First-principles data

We ran DFT (r2SCAN) on the recoil ejection of Hf from the surface of hydroxylated monoclinic HfO₂(1̄11) (2.3 terminal and 2.3 bridging OH per nm²) with OH replaced by Br at 0.8 per nm² (kick along the outward normal to the Hf atom, which has 6 Hf-O and 1 Hf-Br bonds to the surface and lies 2.12 Å below the highest atom, 1.31 nm² cell at 0 K) (remark: not checked against measurements) and found that its ΔE for removal of neutral Hf to infinity (all atoms frozen) is 24.80 eV.
When the recoil ejection of H from the surface of clean Si(100)-p(2×2) (buckled dimers) + 5.1 HCl/nm² (kick along the outward normal to the H atom, which has 1 H-Si bond to the surface and lies 0.81 Å below the highest atom, 1.18 nm² cell at 0 K) is calculated with r2SCAN+rVV10 on r2SCAN geometries (remark: the same calculation in r2SCAN missed its lab check on differences between elements' cohesive energies), the ΔE for removal of neutral H to infinity (all atoms frozen) is 3.61 eV.
When the recoil ejection of SiF from the surface of Si0.5Ge0.5(100)-(2×1), with one H on each dimer atom, then modified (H replaced by F: 1.6 per nm²) (kick along the outward normal to the group SiF as a whole, which has 1 Si-Si and 2 Si-Ge bonds to the surface and whose Si lies 1.55 Å below the highest atom, 1.22 nm² cell at 0 K) is calculated with HSE06 on r2SCAN geometries (remark: not checked against measurements), the energy cost of removing a neutral SiF group with both fragment and surface held rigid is 6.10 eV.